Calculated properties

cubic FeCo10B3 in Fm-3m, Ar at an interstitial site (Ar_i)
functional: r2SCAN
Eb of one added Ar atom: -6.72 eV
volume change on inserting one Ar atom: 12.3 Å^3
ΔM_tot of the cell on adding one Ar atom: -0.19 μ_B

tetragonal Ni2B in I4/mcm, Ar at an interstitial site (Ar_i)
functional: r2SCAN
remark: with the framework broken
Eb of one added Ar atom: -12.21 eV

tetragonal Zr3SiO8 in I-42m, Ar at an interstitial site (Ar_i)
functional: r2SCAN
remark: with one O atom pushed out of its site, with the framework broken
Eb of one added Ar atom: -6.48 eV

CuGe64 in R-3m, interstitial Ar
functional: r2SCAN
Eb of one added Ar atom: -4.70 eV
volume change on inserting one Ar atom: 29.4 Å^3
ΔM_tot of the cell on adding one Ar atom: 0.00 μ_B

cubic W7Mo in Im-3m, Ar at an interstitial site (Ar_i)
functional: r2SCAN
Eb of one added Ar atom: -14.65 eV
volume change on inserting one Ar atom: 20.9 Å^3
ΔM_tot of the cell on adding one Ar atom: 0.00 μ_B